Simulation summary

G0W0@r2SCAN run on CsNaAc2O4 (R3m) finished: smallest direct energy gap from single-shot GW with r²SCAN orbitals and eigenvalues = 4.81 eV, offset of the smallest direct gap above the band gap in G0W0 starting from r2SCAN = 0.31 eV
G0W0@r2SCAN run on AlInSeS2 (Cmc2_1, no. 36) finished: smallest direct energy gap from single-shot GW with r²SCAN orbitals and eigenvalues = 3.03 eV, offset of the smallest direct gap above the band gap in G0W0 starting from r2SCAN = 0.12 eV